Al(N(CH₃)₂)3(ads) + ZrF₄(ads) → Al(N(CH₃)₂)3F(ads) + ZrF₃(ads) on Al-terminated D0₂₃-ZrAl₃(110) | harmonic transition-state theory on rev-vdW-DF2 (remark: this method missed its lab check on barriers) | common logarithm of the rate constant of the forward reaction in s⁻¹ per site, at 200 °C and unit coverages: -3.1 | common logarithm of the rate constant of the forward reaction in s⁻¹ per site, at 300 °C and unit coverages: -0.1 | common logarithm of the rate constant of the forward reaction in s⁻¹ per site, at 400 °C and unit coverages: 2.0 | log10 of the reverse rate constant in s⁻¹ at 300 °C, per site at unit coverages: 8.7
hexagonal gallium mononitride, Taᵢ, defect charge +3, conc. 1E20 cm-3, w/o free-carrier scattering, directional avg. | PBEsol (partly with r²SCAN force constants) + T-matrix and Boltzmann transport (remark: the same calculation in r2SCAN missed its lab check on dopants that give free carriers; the defect's scattering is probably a little low; rough, as a distortion around the defect is nearly unstable) | κ_L (300 K, boundary MFP 20 nm): 11.8 W/m·K | κ_L (300 K, boundary MFP 100 nm): 20.1 W/m·K | κ_L (300 K, boundary MFP 1000 nm): 28.8 W/m·K
indium zinc oxide (amorphous, 5 In per 1 Zn), In atom (bonded to 6 O; 3.74 Å from the defect) at an O vacancy holding one H (charge +1; as H on metal; the missing O was bonded to 3 In; nearest metals In at 2.0 Å, In at 2.3 Å, In at 2.3 Å, Zn at 3.0 Å and In at 3.4 Å) | LAK on r²SCAN geometries (remark: such values missed their lab check, which had only other elements; a learned potential made the glass) | ¹¹⁵In NQCC (C_Q): 210 MHz
gas-phase ligand exchange Ru(CH₂CHCH₂)₂(1,5-cyclooctadiene) + Si₂H₆ → RuH(CH₂CHCH₂)(1,5-cyclooctadiene) + CH₂CHCH₂SiH₂SiH₃, cod: 1,5-cyclooctadiene | r²SCAN-D4//ωB97X-D3(BJ) (remark: not checked against measurements) | heat of reaction ΔH at 298 K: 66.6 kJ/mol
monoclinic ZrO₂(1̄11) hydroxylated to 4.5 bridged OH groups/nm², surface Zr atom (bonded to 6 O, and to N of the adsorbate; 1.1 Å below the adsorbate-free surface's top heavy atom) beside intact adsorbed Zr(NMe2)4, adsorbed at a surface density of 0.75 × 10¹⁴ per cm² | r²SCAN on r²SCAN+rVV10 geometries (remark: a bond of the surface opens) | Bader charge on Zr in the ground state: 2.66 e | Zr Bader charge (core-hole state, incl. hole charge): 2.66 e
gaseous VHEt3⁺, triplet, rearranged, cation of: triethylhydridovanadium | ωB97X-D3(BJ) | distance between the closest pair of vanadium and carbon atoms: 2.014 Å
B4 zinc monoxide, Ag(Zn)–Ga(Zn) complex, charge +1, spin 1/2, about C1 symmetry, nucleus: O with 4 Zn at 1.97 to 2.02 Å, 3.04 Å from the atom with the most spin | HSE | PAW-sphere p spin population of the atom: 0.011 electrons
aqueous equilibrium [Bi(SO4)(H2O)6]⁺ + SO4²⁻ ⇌ [Bi(SO4)2(H2O)6]⁻, ligand, in any protonation state: sulfate | PBE0-D3(BJ)/SMD//B3LYP-D4 with 12 explicit outer waters (remark: the same calculation in ωB97M-V/SMD missed its lab check; the method's mean absolute error on like measurements is 3.3 log units) | lg K for complex formation at 25 °C: 3.3
Ti(N(CH₃)₂)2(HCl)N adsorbed on N/Ti-terminated TiN(100) | rev-vdW-DF2 (remark: this method missed its lab check; some starts fell apart, so it may be short-lived) | formation energy (reference states: Ti(s), CH₄(g), NH₃(g), HCl(g), H₂(g)): 0.39 eV
aqueous-phase scission of the aluminum–nitrogen bond in AlCl₂(H₂O)-NH₂ (a molecular model for AlN) by HF, extra explicit waters: 3, etchant: 1 M, path: new group binds to the metal first | DLPNO-CCSD(T)/CBS//B3LYP-D4 plus ωB97M-V/SMD solvation (remark: this method missed its lab check; the metal has fewer neighbors than in many solids, so may react far more easily than its film; the metal may hold too few waters; ωB97M-V's barriers on metals are below measured ones) | Gibbs free energy barrier at 25 °C (largest rise from the reactants or any preceding minimum): 57.6 kJ/mol | log10 of the Eyring rate constant per bond (s⁻¹) at 25 °C and 1 M etchant: 2.7
atomic N on OCH₃-functionalized α-cristobalite SiO₂(101) (4.9 OCH₃/nm²), adsorbate surface density 0.61 × 10¹⁸ m⁻² | r²SCAN+rVV10 (remark: at best metastable, as a reacted form is lower in r2SCAN+rVV10) | shortest nonbonded N···H distance between adsorbate N and surface H: 2.55 Å
Si(100)(2×1) with 0.5 ML OH and 0.5 ML H paired on each dimer, with OH confined to one side of the row, Cl atom (in a molecule with no bond to the surface; bonded to 3 F) of intact adsorbed ClF3, adsorbed at a surface density of 0.85 × 10¹⁴ per cm² | r²SCAN on r²SCAN+rVV10 geometries (remark: the surface is metastable, as it has a lower form; at best metastable, as a reacted form is lower; less sure, as electrons probably drifted into a level that the hole pulls down; a charge-transfer final state, so the main line may lie higher) | Cl Bader charge (core-hole state, incl. hole charge): 1.09 e | Bader electron gain ΔN of the adsorbate in response to core ionization (overestimates the transferred charge): 0.76
the gas-phase dissociative ionization e⁻ + NbCl5(OH2) → NbCl4(OH2)⁺ + Cl + 2 e⁻ | CCSD(T)//ωB97X-D3(BJ) (remark: not checked against measurements) | E_th (thermochemical, 0 K): 10.33 eV
glassy Ga₂O₃, O atom (bonded to 3 Ga; 3.60 Å from the defect) at an O vacancy holding one H (charge -1; as H on metal; the missing O was bonded to 3 Ga; nearest metals Ga at 2.0 Å, Ga at 2.0 Å, Ga at 2.6 Å, Ga at 2.7 Å and Ga at 3.0 Å) | r²SCAN (remark: not checked against measurements; a learned potential made the glass; metals trap two of the electrons; without the cell's charged background, about 0.2 eV higher per unit of positive charge; with the core hole its sign may differ) | O 1s XPS binding energy shift (initial-state approximation) referenced to the mean of all O sites in the defect-free film: -0.10 eV | defect-induced initial-state shift in the O 1s binding energy of the same atom: -0.07 eV
InGaZnO4 (R3m) with V on 11.1% of the Zn sites (1.4×10²¹ cm⁻³), crystal with Ga and Zn in separate layers, periodic array of neutral dopants, at the undoped r2SCAN lattice, no spin-orbit coupling | LAK on r²SCAN geometries (remark: the same calculation in HSE06 missed its lab check) | Fermi energy E_F above the valence-band maximum (VBM): 3.451 eV | increase in the optical gap ΔE_g,opt: 1.479 eV | electron effective mass from the plasma frequency: 0.476 m₀ | unscreened free-carrier plasma energy: 1.99 eV
cubic yttrium sesquioxide, Ca(Y)–N(O) complex, charge +1, spin 1/2, on the Y site with 6 O at a mean 2.28 Å, about C1 symmetry, nucleus: O with 1 N at 1.39 Å, 1 Ca at 2.32 Å and 2 Y at 2.44 to 2.52 Å, 1.39 Å from the atom with the most spin | PBEsol on HSE06 geometries | isotropic hyperfine interaction with the oxygen-17 nucleus: -9.27 MHz | ¹⁷O anisotropic hfi parameter (A∥ − a)/2: -38.5 MHz | quadrupolar coupling constant χ of oxygen-17: -10.5 MHz | spin-up minus spin-down electron count in the atom's Voronoi cell: 0.231 electrons
palladium (space group Fm3̄m), Heᵢ, alternative low-energy site, He coordinated by 4 Pd, 1.61 Å from the nearest ideal Pd position | r²SCAN (remark: not checked against measurements; run without spin, though r2SCAN would give the crystal moments) | energy relative to the most stable r2SCAN site (He with 6 Pd neighbors) excluding zero-point energy: 0.09 eV
TaN (space group P-6m2), cleavage through a sheet of S on N sites in the (10-10) plane, WC-type structure, 2.95 S per nm² or 1 per 4 primitive cells of the plane, neutral cell, cut between atomic planes 1.70 Å apart, with N outermost on one side and Ta on the other | r²SCAN+rVV10 on r²SCAN geometries (remark: not checked against measurements; r2SCAN probably overstates the clean faces' magnetism) | change in unrelaxed cleavage energy per S atom with respect to the pristine crystal: -2.81 eV | ideal cleavage strength (rigid separation, estimated at the opening where the r2SCAN stress peaks): 59.6 GPa | peak traction change Δσ_max/σ_max,0 relative to the pure crystal (estimated at the r²SCAN peak opening): -8.3 %
bare Cu2O(111), reaction Si2Cl6 → SiCl3* + SiCl3* (dissociative adsorption; SiCl3 = trichlorosilyl), simulation box cross-sectional area: 1.24 nm2 | HSE06-D3(BJ)//r²SCAN+rVV10 (remark: not checked against measurements; other bonds change too) | E_rxn of the product vs. separated reactants: -3.13 eV
CF₂C(O)CC(CF₃)O on the θ-CuAl₂(101) surface terminated by Al and Cu | optB88-vdW//rev-vdW-DF2 (remark: the same calculation in rev-vdW-DF2 missed its lab check) | reaction energy of formation from gaseous H₂O, CH₄, HF and H₂: 7.92 eV
GaAs:Sn (F-43m, N_Sn = 3.4×10²⁰ cm⁻³, 1.56% of As sites), periodic dopants in the neutral charge state, lattice vectors of the r2SCAN-relaxed undoped host, spin-orbit effects omitted | TASK on r²SCAN geometries (remark: not checked against measurements; its carriers are neither clearly free nor bound) | CBM-referenced L-valley energy of the dopant-free host: 0.338 eV | doping-induced change in the conduction valley offset E_L − E_c: -0.008 eV
the gas-phase oxidative addition Mo(CH2CHCHCH2)2 + SiH2Cl2 → Mo(CH2CHCHCH2)2(SiH2Cl)Cl | ωB97M-V//ωB97X-D3(BJ) | Eckart tunneling correction factor for the highest transition state on the singlet pathway at 100 °C: 1 | Eckart tunneling correction factor for the highest transition state on the singlet pathway at 200 °C: 1 | Eckart tunneling correction factor for the highest transition state on the singlet pathway at 300 °C: 1 | Eckart tunneling correction factor for the highest transition state on the singlet pathway at 400 °C: 1
diamond-cubic germanium, Cu(Ge), at the measured lattice, charge 0, spin 1/2, about Cs symmetry, nucleus: Ge with 1 Cu at 2.36 Å and 3 Ge at 2.43 to 2.48 Å, 2.36 Å from the atom with the most spin, mean of 2 alike | HSE (remark: probably depends on the cell's size; sensitive to the k-mesh; rough, as it's sensitive to the k-mesh; the isotropic part lacks core polarization) | smallest-magnitude principal value of the ⁷³Ge hyperfine tensor: -35.1 MHz | principal HFCC A(⁷³Ge), intermediate in magnitude: -35.6 MHz | largest-magnitude principal value of the ⁷³Ge hyperfine tensor: -59.2 MHz
baddeleyite-type hafnium(IV) oxide, Lu(Hf)–Ta(Hf) complex, charge +1, spin 1/2, about C1 symmetry, nucleus: Hf with 7 O at 2.03 to 2.29 Å, 2.14 Å from the atom with the most spin | PBEsol on HSE06 geometries (remark: the isotropic part lacks core polarization) | isotropic hyperfine coupling constant of ¹⁷⁷Hf: -12.4 MHz | dipolar ¹⁷⁷Hf hyperfine coupling constant T (A∥ = a_iso + 2T): -0.40 MHz
Si- and Ce-codoped o-ZrO₂ (Pca2₁), Si at 3.12% and Ce at 3.12% of the cation sublattice, fully relaxed, single Zr₃₀SiCeO₆₄ SQS | LDA | mean strain-clamped static permittivity, electronic plus ionic: 26.0 | static dielectric constant along the long a axis at fixed strain: 21.6 | static dielectric constant along b at fixed strain: 27.7 | clamped static relative permittivity along the polar axis c: 28.7
thermal ALD of RuAl on Al-terminated RuAl(100) from Ru(tmm)(CO)3, then Al(CH3CH(CH2)CH3)3, doses: 10 Pa for 2 s then 100 Pa for 10 s, with 5 s purges, tmm: trimethylenemethane | a mean-field microkinetic model on r²SCAN+rVV10//rev-vdW-DF2 (worse than guessing on published processes) (remark: this model missed its lab check; growth from the precursor alone may be false; the model has no sink for the precursor's carbon, so any that stays limits growth; the cycles deposit an excess of the co-reactant's metal, with solid Al2O3 favoured; the co-reactant alone keeps depositing its own metal; not yet steady) | net number of Al atoms deposited per unit area per cycle at 300 °C: 1200 atoms/nm² | net number of Ru atoms deposited per unit area per cycle at 300 °C: 0.019 atoms/nm²
glassy InGaZnO₄, O atom (bonded to 2 In, 1 Ga and 1 Zn; 3.24 Å from the defect) at an O vacancy holding one H (charge -1; as H on metal; the missing O was bonded to 2 Ga and 1 Zn; nearest metals Ga at 1.4 Å, Zn at 1.9 Å, Ga at 2.3 Å, Ga at 3.0 Å and Zn at 3.4 Å) | r²SCAN (remark: not checked against measurements; a learned potential made the glass; it may ionize in a larger cell; metals trap two of the electrons, and in HSE06 such forms are almost never as stable as charge +1; without the cell's charged background, about 0.2 eV higher per unit of positive charge; with the core hole its sign may differ) | O 1s XPS binding energy shift (initial-state approximation) referenced to the mean of all O sites in the defect-free film: 0.05 eV | defect-induced initial-state shift in the O 1s binding energy of the same atom: -0.32 eV
ordered In₀.₇₅Al₀.₂₅As (space group P4̄3m), vanadium replacing indium, chemically ordered alloy | r²SCAN+rVV10 | nearest-neighbour V–As distance, charge state +1: 2.44 Å | off-center distance of the V dopant, charge state +1: 0.01 Å | nearest-neighbour V–As distance, charge state 0: 2.48 Å | off-center distance of the V dopant, charge state 0: 0.01 Å
O-site vacancy at the (010)-plane 180° domain wall in Pca2₁ orthorhombic Hf₀.₅Zr₀.₅O₂, with the tetragonal pattern kept and the polar layers in register, cations ordered in planes that alternate along c, at -1% biaxial strain across the polar axis, charge 0, defect at (0.25, 0.75, 0.25) of the non-polar parent's cell, 3-fold O site, one defect per 53 Å² of wall, wall moving with oxygen staying in its cation tetrahedron | PBEsol on r²SCAN+rVV10 geometries (remark: not checked against measurements; the wall slides freely from some places) | highest overall energy barrier for domain-wall motion past the defect in the easier direction: 0.189 eV | overall energy barrier for the domain wall to pass the defect, harder direction: 0.199 eV
4H-carborundum (space group P6₃mc), N(C)–Nᵢ complex, 4H polytype, charge +1, Cs symmetry, local vibrational mode: the 3rd highest of 5, mostly of atoms other than the defect's N and N | r²SCAN | harmonic vibrational wavenumber: 1034 cm^-1 | ω_harm (one ¹²C → ¹³C, 1.39 Å from defect N): 1003 cm^-1
amorphous Ga-Zn oxide (Ga:Zn = 1:1), Ga atom (bonded to 4 O; 3.25 Å from the defect) at an O vacancy (charge 0; the missing O was bonded to 1 Ga and 3 Zn; nearest metals Zn at 1.6 Å, Ga at 1.6 Å, Zn at 1.8 Å, Ga at 3.0 Å and Zn at 3.0 Å) | HSE06 on r²SCAN geometries (remark: such values missed their lab check; a learned potential made the glass) | ⁷¹Ga quadrupolar coupling constant C_Q: 11.6 MHz
gaseous ZnEt(iPr), name: ethyl(isopropyl)zinc | binary-encounter-Bethe (BEB) theory on Hartree-Fock orbitals with an ωB97M-V threshold (remark: this method missed its lab check) | σ_max (total electron-impact ionization): 16.8 Å²